First-principles data

orthorhombic ordered Ta0.5Nb0.5Mo0.5W0.5N2 (Pmm2, #25), +1.5% shear strain between [100] and [010]
functional: CHGNet 0.3.0 (machine-learned potential)
ΔE vs. the undeformed cell: 0.494 meV atom⁻¹
shear stress component: 0.962 GPa

orthorhombic Mn-Fe-Ni compound MnFeNi2 (Pmmm, #47), +2.4% biaxial strain in the (001) plane
functional: SevenNet-0 (machine-learned potential)
remark: not the ground state
ΔE vs. the undeformed cell: 9.612 meV atom⁻¹
average of the two in-plane principal stresses (tension taken as positive): 5.341 GPa

TaW2O8 (Amm2), +1.6% uniaxial strain along [010], other dimensions held
functional: PET-OMat-S (machine-learned potential)
ΔE vs. the undeformed cell: 3.961 meV atom⁻¹
σ (uniaxial, tension positive): 6.321 GPa

trigonal W4MoCAs4 (P3m1, #156), -2.25% biaxial strain in the (11-20) plane, other dimensions held
functional: PET-MAD-S 1.6 (machine-learned potential)
ΔE vs. the undeformed cell: 27.08 meV atom⁻¹
average of the two in-plane principal stresses (tension taken as positive): -13.76 GPa

antiperovskite Ti3InN, +2.25% uniaxial strain along [110]
functional: PBEsol
ΔE vs. the undeformed cell: 1.252 meV atom⁻¹
σ (uniaxial, tension positive): 2.072 GPa

tetragonal barium tin titanium oxide Ba2SnTiO6 (P4/mmm, #123), +0.5% biaxial strain in the (110) plane
functional: PET-OMat-S (machine-learned potential)
ΔE vs. the undeformed cell: 0.665 meV atom⁻¹
average of the two in-plane principal stresses (tension taken as positive): 1.516 GPa

tetragonal ordered Ga0.875Al0.125P (P-4m2, #115), -1.2% biaxial strain in the (001) plane
functional: MACE-MPA-0 (machine-learned potential)
ΔE vs. the undeformed cell: 2.265 meV atom⁻¹
average of the two in-plane principal stresses (tension taken as positive): -1.459 GPa

monoclinic manganese cobalt tungsten oxide MnCoW2O8 (P2, #3), -0.75% uniaxial strain along [001]
functional: CHGNet 0.3.0 (machine-learned potential)
ΔE vs. the undeformed cell: 0.246 meV atom⁻¹
σ (uniaxial, tension positive): -0.864 GPa

trigonal Zn6S5Se (P3m1, #156), -2% biaxial strain in the (0001) plane
functional: Stillinger-Weber (force field)
ΔE vs. the undeformed cell: 6.489 meV atom⁻¹
average of the two in-plane principal stresses (tension taken as positive): -2.794 GPa

2H delafossite CuGaO2, -0.8% biaxial strain in the (0001) plane
functional: PBE
ΔE vs. the undeformed cell: 1.389 meV atom⁻¹
average of the two in-plane principal stresses (tension taken as positive): -2.167 GPa

triclinic Hf4SO7 (P1, #1), -2% uniaxial strain along [010]
functional: SevenNet-l3i5 (machine-learned potential)
ΔE vs. the undeformed cell: 2.557 meV atom⁻¹
σ (uniaxial, tension positive): -3.325 GPa

orthorhombic palladium nickel germanide PdNiGe2 (Pmn2_1, #31), +3.6% shear strain between [100] and [001]
functional: PET-OMat-S (machine-learned potential)
ΔE vs. the undeformed cell: 3.479 meV atom⁻¹
shear stress component: 2.022 GPa

KNaPbN2 (P-4m2), +1.5% uniaxial strain along [110]
functional: CHGNet 0.3.0 (machine-learned potential)
ΔE vs. the undeformed cell: 1.346 meV atom⁻¹
σ (uniaxial, tension positive): 1.283 GPa

cubic Laves phase MgZn2, -3% biaxial strain in the (001) plane
functional: PBE
remark: doubtful
ΔE vs. the undeformed cell: 15.24 meV atom⁻¹

alpha-Si3N4, +0.5% biaxial strain in the (0001) plane
functional: PBEsol
ΔE vs. the undeformed cell: 0.715 meV atom⁻¹
average of the two in-plane principal stresses (tension taken as positive): 2.366 GPa

Pb2SSe, sheet, +2% biaxial strain in its plane
functional: PBE
ΔE vs. the undeformed cell: 6.080 meV atom⁻¹
average in-plane stress σ_2D (+ tensile, − compressive): 0.954 N/m

monoclinic ordered Zr0.125Ti0.875N (P2/m, #10), +3.6% uniaxial strain along [001]
functional: MACE-MPA-0 (machine-learned potential)
ΔE vs. the undeformed cell: 12.37 meV atom⁻¹
σ (uniaxial, tension positive): 11.18 GPa

trigonal SbI3, +3% biaxial strain in the (0001) plane, other dimensions held
functional: PBE+D3
ΔE vs. the undeformed cell: 9.050 meV atom⁻¹
average of the two in-plane principal stresses (tension taken as positive): 1.092 GPa

cubic lithium zinc telluride Li2Zn3Te4 (P-43m, #215), +1.6% biaxial strain in the (111) plane, other dimensions held
functional: PET-MAD-S 1.6 (machine-learned potential)
ΔE vs. the undeformed cell: 3.416 meV atom⁻¹
average of the two in-plane principal stresses (tension taken as positive): 1.236 GPa

hexagonal ordered W0.5Mo0.5Se2 (P-6m2, #187), +2% biaxial strain in the (0001) plane, other dimensions held
functional: PET-MAD-S 1.6+D3(BJ) (machine-learned potential)
ΔE vs. the undeformed cell: 10.34 meV atom⁻¹
average of the two in-plane principal stresses (tension taken as positive): 3.853 GPa

trigonal ordered Mg0.5Zn0.5O (P3m1, #156), +1.5% biaxial strain in the (0001) plane, other dimensions held
functional: rigid-ion Morse (force field)
ΔE vs. the undeformed cell: 5.059 meV atom⁻¹
average of the two in-plane principal stresses (tension taken as positive): 4.403 GPa

rhombohedral ordered Cs0.5K0.5Cl (R-3m, #166), +1% biaxial strain in the (0001) plane, other dimensions held
functional: SevenNet-0+D3(BJ) (machine-learned potential)
ΔE vs. the undeformed cell: 0.703 meV atom⁻¹
average of the two in-plane principal stresses (tension taken as positive): 0.299 GPa

MgScGaO4 (R3m), +4.5% uniaxial strain along [0001], other dimensions held
functional: PBE
ΔE vs. the undeformed cell: 15.29 meV atom⁻¹
σ (uniaxial, tension positive): 9.306 GPa

tausonite (SrTiO3), +2.4% biaxial strain in the (110) plane, other dimensions held
functional: rigid-ion Morse (force field)
ΔE vs. the undeformed cell: 16.65 meV atom⁻¹
average of the two in-plane principal stresses (tension taken as positive): 8.685 GPa

trigonal Sn2GeSe6 (P-31m, #162), +2.4% biaxial strain in the (0001) plane
functional: MACE-MPA-0+D3(BJ) (machine-learned potential)
ΔE vs. the undeformed cell: 9.103 meV atom⁻¹
average of the two in-plane principal stresses (tension taken as positive): 2.364 GPa

tetragonal ordered MgS0.5Se0.5 (P-4m2, #115), +0.8% uniaxial strain along [001]
functional: PBE+D3(BJ)
ΔE vs. the undeformed cell: 0.108 meV atom⁻¹
σ (uniaxial, tension positive): 0.203 GPa

monoclinic CoNi3Ge2Si2 (Pm, #6), +4.5% biaxial strain in the (001) plane, other dimensions held
functional: PET-MAD-S 1.6 (machine-learned potential)
ΔE vs. the undeformed cell: 51.11 meV atom⁻¹
average of the two in-plane principal stresses (tension taken as positive): 13.22 GPa

trigonal titanium tantalum carbide Ti3Ta5C4 (P3m1, #156), -1% biaxial strain in the (0001) plane
functional: PET-OMat-S (machine-learned potential)
ΔE vs. the undeformed cell: 3.684 meV atom⁻¹
average of the two in-plane principal stresses (tension taken as positive): -4.453 GPa

tetragonal Sr2Cu3O4Br2 (I4/mmm, #139), +0.5% uniaxial strain along [001]
functional: SevenNet-l3i5 (machine-learned potential)
ΔE vs. the undeformed cell: 0.050 meV atom⁻¹
σ (uniaxial, tension positive): 0.164 GPa

PbGeC2 (P-4m2), +2% uniaxial strain along [110]
functional: r2SCAN
ΔE vs. the undeformed cell: 3.194 meV atom⁻¹
σ (uniaxial, tension positive): 3.523 GPa

orthorhombic TlInAsBr (Fmmm, #69), +3% biaxial strain in the (001) plane
functional: PET-MAD-S 1.6 (machine-learned potential)
ΔE vs. the undeformed cell: 8.714 meV atom⁻¹
average of the two in-plane principal stresses (tension taken as positive): 1.505 GPa

rhombohedral Ba-Au compound Ba3Au2 (R-3, #148), +2% biaxial strain in the (0001) plane, other dimensions held
functional: PBEsol
remark: doubtful
ΔE vs. the undeformed cell: 3.407 meV atom⁻¹